r²SCAN run on Co2NiPt in I-4m2 finished: 400–700 nm absorption cross section per volume of a sphere in water in the small-particle limit = 11 μm²/μm³, 700–1350 nm absorption cross section per volume of a sphere in water in the small-particle limit = 3.6 μm²/μm³
r²SCAN run on hexagonal Y3RhIr2Zn3 in P-62m, hexagonal finished: 400–700 nm absorption cross section per volume of a sphere in water in the small-particle limit = 14 μm²/μm³, 700–1350 nm absorption cross section per volume of a sphere in water in the small-particle limit = 4.2 μm²/μm³
r²SCAN run on tetragonal Ti2Ni9Pt in P4/mmm, tetragonal finished: 400–700 nm absorption cross section per volume of a sphere in water in the small-particle limit = 9.2 μm²/μm³, 700–1350 nm absorption cross section per volume of a sphere in water in the small-particle limit = 3.0 μm²/μm³
r²SCAN run on monoclinic Ba2Ni5Sn4 in C2/m, monoclinic finished: 400–700 nm absorption cross section per volume of a sphere in water in the small-particle limit = 22 μm²/μm³, 700–1350 nm absorption cross section per volume of a sphere in water in the small-particle limit = 7.7 μm²/μm³
r²SCAN run on trigonal Zr2S3 in P-31c, trigonal finished: 400–700 nm absorption cross section per volume of a sphere in water in the small-particle limit = 18 μm²/μm³, 700–1350 nm absorption cross section per volume of a sphere in water in the small-particle limit = 11 μm²/μm³
r²SCAN run on Sr2MgPd4Zn3 in P-4m2 finished: 400–700 nm absorption cross section per volume of a sphere in water in the small-particle limit = 28 μm²/μm³, 700–1350 nm absorption cross section per volume of a sphere in water in the small-particle limit = 4.7 μm²/μm³
r²SCAN run on La5Ni4 in C2/m finished: 400–700 nm absorption cross section per volume of a sphere in water in the small-particle limit = 17 μm²/μm³, 700–1350 nm absorption cross section per volume of a sphere in water in the small-particle limit = 4.7 μm²/μm³
r²SCAN run on tetragonal La2Ni4CuAs3 in P-4m2, tetragonal finished: 400–700 nm absorption cross section per volume of a sphere in water in the small-particle limit = 18 μm²/μm³, 700–1350 nm absorption cross section per volume of a sphere in water in the small-particle limit = 6.8 μm²/μm³
r²SCAN run on tetragonal TiV2Al4 in I4/mmm, tetragonal finished: 400–700 nm absorption cross section per volume of a sphere in water in the small-particle limit = 16 μm²/μm³, 700–1350 nm absorption cross section per volume of a sphere in water in the small-particle limit = 5.6 μm²/μm³
r²SCAN run on Ba2Pt4AuSn3 in P-4m2 finished: 400–700 nm absorption cross section per volume of a sphere in water in the small-particle limit = 25 μm²/μm³, 700–1350 nm absorption cross section per volume of a sphere in water in the small-particle limit = 6.8 μm²/μm³
r²SCAN run on tetragonal Zr5Ru4Pd in P4/mmm, tetragonal finished: 400–700 nm absorption cross section per volume of a sphere in water in the small-particle limit = 12 μm²/μm³, 700–1350 nm absorption cross section per volume of a sphere in water in the small-particle limit = 5.0 μm²/μm³
r2SCAN+rVV10 run on rhombohedral SnBiSb2 in R-3m, rhombohedral finished: 400–700 nm absorption cross section per volume of a sphere in water in the small-particle limit = 3.3 μm²/μm³, 700–1350 nm absorption cross section per volume of a sphere in water in the small-particle limit = 0.99 μm²/μm³
r²SCAN run on orthorhombic Sr3LaCu2O8 in Amm2, orthorhombic finished: 400–700 nm absorption cross section per volume of a sphere in water in the small-particle limit = 32 μm²/μm³, 700–1350 nm absorption cross section per volume of a sphere in water in the small-particle limit = 21 μm²/μm³
r²SCAN run on TaPd4In in C2/m finished: 400–700 nm absorption cross section per volume of a sphere in water in the small-particle limit = 13 μm²/μm³, 700–1350 nm absorption cross section per volume of a sphere in water in the small-particle limit = 5.5 μm²/μm³
r²SCAN run on tetragonal Pd2Ge in I4/mmm, tetragonal finished: 400–700 nm absorption cross section per volume of a sphere in water in the small-particle limit = 25 μm²/μm³, 700–1350 nm absorption cross section per volume of a sphere in water in the small-particle limit = 4.8 μm²/μm³
r²SCAN run on tetragonal RhPdAl2 in P4/mmm, tetragonal finished: 400–700 nm absorption cross section per volume of a sphere in water in the small-particle limit = 27 μm²/μm³, 700–1350 nm absorption cross section per volume of a sphere in water in the small-particle limit = 7.2 μm²/μm³